Calculated properties

We ran r²SCAN+rVV10 on one NH3 molecule in low-density non-crystalline SiO2 (static, min.-energy site, 1 cell, d(center–nearest atom) = 2.32 Å in pristine glass, min. contact d(H···O) = 1.94 Å) (remark: the glass is a bond-switching model) and found that its 7th largest harmonic wavenumber of the guest species with the host immobilized is 790 cm-1, its 8th largest harmonic wavenumber of the guest species with the host immobilized is 760 cm-1, its 9th largest harmonic wavenumber of the guest species with the host immobilized is 370 cm-1, its 10th largest harmonic wavenumber of the guest species with the host immobilized is 290 cm-1, its 11th largest harmonic wavenumber of the guest species with the host immobilized is 250 cm-1 and its 12th largest harmonic wavenumber of the guest species with the host immobilized is 210 cm-1.